Computed values

The neutral point defect Au_Ge in SrAuAl4Ge2 (#166) (32-atom cell, chemical potentials of the pure elements) was studied in MACE-MPA-0 (machine-learned potential), where its ΔE_f equals -0.18 eV.